First-principles data

4H-SiC in P63mc, interstitial Ni, 4H polytype, charge +1, 1 unpaired electron by PBEsol (partly with r²SCAN force constants) + T-matrix (remark: not checked against measurements; the defect's scattering is probably a little low; a charged defect's resonance can depend on the cell's size; leaves out scattering by the defect's spin or reorientation; rough, as its electronic state depends on the k-points; sensitive to a small gap between the defect's levels) → lowest phonon scattering resonance frequency (sharp or broad) from phase-shift analysis 4.0 THz